formula; system; method; remark; result
the reaction C6H6* → cyclo[CCHCHCHCHCH]* + H* on Rh(100); -; r2SCAN+rVV10//rev-vdW-DF2; the same calculation in rev-vdW-DF2 missed its lab check; "activation energy from the adsorbed reactant 1.39 eV; E_TS − E(gas-phase reactant) -1.97 eV"
cleavage reaction N₂H₄(a) → 2 NH₂(a) on the N(CH₃)₂-covered Mo(110) facet (2.7 N(CH₃)₂ per square nanometre); simulation cell of 1.12 nm² in the surface plane; rev-vdW-DF2; this method missed its lab check on clean surfaces' barriers; "activation energy from the adsorbed reactant 0.17 eV; transition-state energy relative to the separately adsorbed products 3.13 eV; change in apparent activation energy relative to the clean surface, both measured from the gas phase 0.26 eV"
surface decomposition of AlFI* to AlF* + I* on the Al termination of NiAl(100); -; rev-vdW-DF2; "this method missed its lab check; the saddle is mainly another motion than the bond's breaking"; activation energy from the adsorbed reactant 0.02 eV
reaction NiCp(NO)* → Ni(cyclo[CCHCHCHCH])(NO)* + H* on Si-terminated NiSi2(111) precovered with 15.6 Ni per nm²; simulation cell of 1.15 nm² in the surface plane; RPBE//rev-vdW-DF2; -; "activation energy from the adsorbed reactant 0.77 eV; E_TS − E(gas-phase reactant) -0.09 eV"
the reaction SiCl4* → SiCl3* + Cl* on Si-terminated tetragonal WSi2(112) precovered with 4.8 Cl per nm²; 1.24 nm² cell; RPBE//rev-vdW-DF2; "the barrier may be too high, as the path starts above the reactants' lowest state; the surface itself rearranges; the layer rearranges into a higher form than its reference, and a lower one may exist; the reactant is unbound in this method, so this means little"; activation energy from the adsorbed reactant 2.99 eV
HCHO* → HCO* + H* on Ir(111) precovered with 7.8 Cl/nm²; simulation cell of 1.03 nm² in the surface plane; rev-vdW-DF2; "this method missed its lab check on clean surfaces' barriers; the layer rearranges into a higher form than its reference, and a lower one may exist; an adsorbed state may be short-lived; the search may have missed a lower arrangement of the layer"; activation energy from the adsorbed reactant 0.35 eV
the reaction SiH3CH3* → CH3* + SiH3* on Si-terminated TaSi2(10-12) precovered with 7.9 CH3O per nm²; 1.53 nm² cell; optB88-vdW//rev-vdW-DF2; "the same calculation in rev-vdW-DF2 missed its lab check on clean surfaces' barriers; the surface itself rearranges; the layer rearranges into a lower form than its reference; an adsorbed state may be short-lived; it may split as it lands; the layer has a lower arrangement that the search missed; the barrier may be too high, as the path starts above the reactants' lowest state; counts from the reactant's rearranged layer; the top may be too high, as its layer is in a higher form than the reactant's; the search may have missed a lower arrangement of the layer; may include a further rebuilding of the surface"; activation energy from the adsorbed reactant 3.75 eV
elementary step Si₂Cl₆* → SiCl₂SiCl₃* + Cl* on the Si termination of tetragonal MoSi₂(112) at 4.8 nm⁻² I precoverage; simulation cell of 1.24 nm² in the surface plane; rev-vdW-DF2; "this method missed its lab check on clean surfaces' barriers; the barrier may be too high, as the path starts above the reactants' lowest state; the surface itself rearranges; the layer rearranges into a higher form than its reference, and a lower one may exist"; "activation energy from the adsorbed reactant 1.88 eV; E_TS − E(gas-phase reactant) 1.50 eV"